First-principles data

According to DFT (PBEsol), Li2BaTa2O7 (space group I4/mmm) (-0.75% axial strain in the [110] direction) has a mean atomic volume of 12 Å³/atom.
According to r2SCAN+rVV10, W3MoSe8 (space group P-6m2) (with the lattice vectors of W3MoS8) has a bulk modulus K of 110 GPa.
According to MACE-MPA-0 (machine-learned potential), Ta2Te5 (space group I4/mmm) has a C11 of 48.16 GPa, a C12 of 53.61 GPa, a C13 of 24.48 GPa, a C33 of 36.38 GPa and a C44 of 4.90 GPa.
At the WC level, SnSiO4 (space group C2221) (remark: doubtful: it includes the strain energy of another functional's geometry) shows an enthalpy of formation of -2.0 eV atom⁻¹.
According to PBE+SOC, TiW (space group Cmmm) has a density of states within about 0.2 eV of the Fermi energy of 1.367 states/eV per atom and a mean magnitude of the group velocity on the Fermi surface of 3.828 10⁵ m/s.
According to HSEsol, yttrium orthoaluminate (space group Pm-3m) (with the lattice vectors of LaAlO3) has a calculated smallest direct gap of 4.824 eV.
According to Stillinger-Weber (force field), HgZn3S2Te2 (space group P3m1) has a mean atomic volume of 25 Å³/atom.
According to DFT (PBE), Cd2TiMnO6 (space group P4/mmm) (remark: doubtful) has a density of states within about 0.2 eV of the Fermi energy of 0.085 states/eV per atom and a spin polarisation of the electronic states near the Fermi level of 33.78 %.
At the HSE06 hybrid DFT level, Ag3AuS2 (space group Ibam) (remark: doubtful: the step to a band edge, which was taken from another method's bands, may not hold here) shows a calculated E_gap of 0.8 eV.
At the PET-OMAD-S (machine-learned potential) level, TiCo2Al2 (space group I4mm) (+1% uniaxial strain along [100]) shows a strain energy of 0.724 meV atom⁻¹ and a σ_uniaxial (tensile > 0) of 1.807 GPa.
According to DFT-LDA, VCrMo4N6 (space group P3m1) (remark: doubtful: it includes the strain energy of another functional's geometry) has an enthalpy of formation of -1.2 eV atom⁻¹.
According to DFT (PBE), In2AlAsSb2 (space group P3m1) (with the lattice vectors of In2GaAsSb2) has an average nearest-neighbor distance ⟨dNN⟩ of 2.675 Å and a mean bond length between the Al site and its 4 nearest neighbours of 2.670 Å.